DFT results

LAK on r²SCAN geometries run on amorphous InGaZnO4 with a low mass density of 5.24 g cm⁻³, In atom (neighbours O at 2.06, 2.07, 2.09 and 2.36 Å; H at 1.78 Å; nearest metal Zn at 2.97 Å; 1.78 Å from the defect) at an O vacancy holding two H (charge 0; as two H on metals; the missing O was bonded to 2 In and 2 Zn; nearest metals In at 1.9 Å, In at 2.2 Å, Zn at 2.3 Å, Zn at 2.3 Å and Ga at 3.4 Å) (remark: such values missed their lab check, which had only other elements; a learned potential made the glass) finished: ¹¹⁵In nuclear quadrupole coupling constant (C_Q) = -240 MHz, EFG asymmetry parameter η = 0.33